α-AlF3(01-12) with one added AlF3 unit, ligand transfer F* + Si(CH3)3(NMe2) → NMe2* + SiF(CH3)3, which hands NMe2 to the added Al atom (originally bonded to 5 F), 1.92 nm² cell by RPBE//r2SCAN+rVV10 (remark: not checked against measurements) → energy of adsorption before the reaction step (negative if bound) -0.50 eV, reaction energy from the separated reactants to the adsorbed products, before desorption 0.21 eV, E_rxn for the most stable form of the surface found, isolated reactants to isolated products -0.27 eV
bare TiN(111), ending in Ti, etch step CF4(g) → CF3 (on 3 Ti) + F (on 3 Ti) (CF4 breaking its C-F bond), 0.93 nm² cell by RPBE//r2SCAN+rVV10 (remark: not checked against measurements; its electronic state is in doubt; r2SCAN+rVV10's magnetism here may be an artefact) → energy of adsorption before the reaction step (negative if bound) 0.09 eV, reaction energy relative to the separated reactants -2.67 eV
α-cristobalite SiO₂(101) surface with 4.9 single silanols/nm², etch step (*O)3SiF + H2O(g) → (*O)2SiF(OH) + *OH (H2O breaking the Si-O back bond; biaxially strained by +2%), 1.70 nm² cell by r2SCAN+rVV10 (remark: not checked against measurements) → energy change on adsorption of the intact reactant (negative if bound) -0.71 eV, product energy relative to the separated reactants 0.21 eV, reaction energy from separated reactants to product at the most favorable site found -0.18 eV
ScF₃(100), fivefold site, ligand transfer F* + BCl3 → Cl* + BFCl2, which hands Cl to a top Sc atom (originally bonded to 5 F; already with 1 Cl in place of as many F), 1.62 nm² cell by RPBE//r2SCAN+rVV10 (remark: not checked against measurements) → energy of adsorption before the reaction step (negative if bound) -0.13 eV, E_rxn for the most stable form of the surface found, isolated reactants to isolated products 0.24 eV
(1̄11)-oriented β-ZrF₄ surface, ligand transfer F* + AlCl2(CH3) → Cl* + AlFCl(CH3), which hands Cl to a top Zr atom (originally bonded to 6 F), 1.80 nm² cell by ωB97M-V//r2SCAN+rVV10 (remark: not checked against measurements) → energy of adsorption before the reaction step (negative if bound) -1.64 eV, reaction energy from the separated reactants to the separated products 0.06 eV, reaction energy from the separated reactants to the adsorbed products, before desorption -1.37 eV, E_des(product) 1.43 eV
Si(100)-(2×1), with one NH2 and one H on each dimer, and every NH2 on the same side of the row, etch step (*Si)2(*SiH)Si(NH2) + HBr(g) → (*Si)(*SiH)SiBr(NH2) + *SiH (HBr breaking the Si-Si back bond), 1.18 nm² cell by RPBE//r2SCAN+rVV10 (remark: not checked against measurements; a proton is already shared or passed in the adsorbed state) → energy change on adsorption of the intact reactant (negative if bound) -0.50 eV
adsorbate-free wurtzite-type ZnO(101̄0), etch step CH2F2(g) → CH2F (on 1 O and 1 Zn) + F (on 1 Zn), with the surface's Zn-O formed, and Zn-O parted (CH2F2 breaking its C-F bond), 1.34 nm² cell by r2SCAN+rVV10 (remark: not checked against measurements) → energy change on adsorption of the intact reactant (negative if bound) -0.72 eV, product energy relative to the separated reactants -1.63 eV
β-Si₃N₄(0001) with surface densities of 6.0 NH₂/nm² and 6.0 NH/nm², etch step (*N)SiF3 + HF(g) → *NH + SiF4(g) (HF breaking the last Si-N back bond; once the site has reacted with 2 HF; the site also has a dative bond), 1.50 nm² cell by RPBE//r2SCAN+rVV10 (remark: not checked against measurements; other bonds change too; the reference surface relaxed to a lower form) → energy of adsorption before the reaction step (negative if bound) -0.57 eV, reaction energy from the separated reactants to the separated products -1.25 eV
hydroxylated α-Al₂O₃(0001) surface (15.3 bridging OH nm⁻²), reaction O-SiMe3* + [AlMe2(OiPr)]2 → O-Al2Me3(OiPr)2* + SiMe4 (inhibitor's displacement; following O-H* + SiMe3(NMe2) → O-SiMe3* + HNMe2; the grafted Si is bonded to one O of the surface), 1.37 nm² cell by rev-vdW-DF2//r2SCAN+rVV10 (remark: not checked against measurements) → energy of adsorption before reaction, with negative values for bound states -0.90 eV, reaction energy from separated reactants to separated products -0.85 eV, E(separated products, best site found) − E(separated reactants) -1.26 eV, reaction energy from separated reactants to adsorbed products, before desorption -1.29 eV, energy required to desorb the gaseous product 0.44 eV
W(110), with half a layer of O in threefold hollows (2×1), reaction N2H4 → NHNH2* + H* (dissociative adsorption), 1.13 nm² cell by rev-vdW-DF2//r2SCAN+rVV10 (remark: not checked against measurements) → energy of adsorption before reaction, with negative values for bound states -1.53 eV, reaction energy from separated reactants to product -1.30 eV, reaction energy at the most stable site found, from separated reactants to product -2.64 eV
H-covered Ge(001)-2×1, reaction GeCl2(g) + H* → GeHCl2* (insertion in a surface bond) at a surface Ge atom, 2.56 nm² cell by ωB97M-V//r2SCAN+rVV10 with a CCSD(T) cluster correction (remark: not checked against measurements) → energy of adsorption before reaction, with negative values for bound states -0.66 eV, reaction energy from separated reactants to product -1.13 eV
H-precovered InN(0001), reaction site excepted, reaction GaCl3(g) + NH2* → NH(GaCl2)* + HCl(g) (exchange with a surface group; the two bonds swap partners) at a surface In atom, H on three top atoms in four, a neighbouring In bears H, 1.30 nm² cell by rev-vdW-DF2//r2SCAN+rVV10 (remark: not checked against measurements; the surface rearranged as it relaxed) → energy of adsorption before reaction, with negative values for bound states -2.03 eV
otherwise H-covered Ge(001)-2×1, reaction SiH3CH3(g) → SiH3* + CH3* (dissociative adsorption; SiH3 goes to the Sn atom and CH3 to the Ge atom) at neighbouring atoms of two dimers in one row (bare Ge and bare Sn), 2.56 nm² cell by r2SCAN+rVV10 (remark: not checked against measurements) → energy of adsorption before reaction, with negative values for bound states -0.53 eV, reaction energy from separated reactants to product -1.48 eV
(011̄2) InF₃, ligand transfer F* + B(CH3)3 → CH3* + BF(CH3)2, which hands CH3 to a top In atom (originally bonded to 6 F), 1.17 nm² cell by HSE06-D3(BJ)//r2SCAN+rVV10 (remark: not checked against measurements) → energy of adsorption before the reaction step (negative if bound) -0.39 eV, reaction energy from the separated reactants to the separated products -0.08 eV, reaction energy from the separated reactants to the adsorbed products, before desorption -0.73 eV, E_des(product) 0.65 eV
clean GaN(10-10), strained by −1.5% in its plane, reaction Ga(CH3)3(g) → Ga(CH3)2* + CH3* (dissociative adsorption; Ga(CH3)2 goes to the N atom and CH3 to the Ga atom) at two bonded surface atoms (bare Ga and bare N), 1.28 nm² cell by r2SCAN+rVV10 (remark: not checked against measurements) → energy of adsorption before reaction, with negative values for bound states -1.75 eV, reaction energy from separated reactants to product -2.63 eV
adsorbate-free AlN(101̄0), etch step *AlCl2 + Cl2(g) → *AlCl2-Cl + Cl (on 1 Al and 1 N), where Cl is shared with Al (Cl2 splitting its Cl-Cl bond; once the site has reacted with 2 Cl2), 0.93 nm² cell by rev-vdW-DF2//r2SCAN+rVV10 (remark: not checked against measurements) → energy of adsorption before the reaction step (negative if bound) -1.19 eV
4H-SiC(0001̄) surface with each topmost C atom terminated by one H atom, etch step (*Si)3CH + H(g) → (*Si)2CH2 + *Si• (H• breaking the C-Si back bond, from the C side), 0.98 nm² cell by HSE06-D3(BJ)//r2SCAN+rVV10 with a CCSD(T) cluster correction (remark: not checked against measurements; on the hexagonally stacked one of this polytype's two terraces) → energy change on adsorption of the intact reactant (negative if bound) -0.01 eV, product energy relative to the separated reactants 0.63 eV
Si₀.₅Ge₀.₅(100) (2×1) reconstruction with one F on each atom of the dimers, etch step F2(g) → F (on a further Ge) + F (on its neighbour Ge and a further Ge), with the surface's Ge-Ge parted (the first reaction of F2 near the Si-Ge back bond of (*Ge)2SiF2; once the site has reacted with 1 F2), near the site: one Ge atom starts bonded to Si at 2.37, Ge at 2.43, Ge at 2.44, Ge at 2.44 Å, 1.22 nm² cell by HSE06-D3(BJ)//r2SCAN+rVV10 (remark: not checked against measurements; one random arrangement of the alloy) → energy of adsorption before the reaction step (negative if bound) -0.04 eV, reaction energy relative to the separated reactants -4.28 eV
diamond(100)-(2×1) with each dimer atom capped by one H, etch step (*C)2(*CH)CH + HF(g) → (*C)(*CH)CHF + *CH (HF breaking the C-C back bond), 1.01 nm² cell by HSE06-D3(BJ)//r2SCAN+rVV10 with a ωB97M-V cluster correction (remark: not checked against measurements) → energy change on adsorption of the intact reactant (negative if bound) -0.09 eV, product energy relative to the separated reactants 3.43 eV
fluorine-passivated β-Ga₂O₃(010) with 11.6 fluorine atoms per nm², ligand transfer F* + AlCl(CH3)2 → CH3* + AlFCl(CH3), which hands CH3 to a top Ga atom (originally bonded to 3 F and 2 O; already with 2 CH3 in place of as many F; already 2.8 Å from its original site), 1.37 nm² cell by r2SCAN+rVV10 (remark: not checked against measurements; the surface is metastable, as it has a lower form) → energy of adsorption before the reaction step (negative if bound) -1.99 eV
(1̄11) HfF₄, ligand transfer F* + SiCl2(CH3)2 → Cl* + SiFCl(CH3)2, which hands Cl to a top Hf atom (originally bonded to 6 F), 1.78 nm² cell by ωB97M-V//r2SCAN+rVV10 (remark: not checked against measurements) → energy of adsorption before the reaction step (negative if bound) -0.64 eV, reaction energy from the separated reactants to the separated products -0.26 eV, reaction energy from the separated reactants to the adsorbed products, before desorption -0.61 eV, E_des(product) 0.35 eV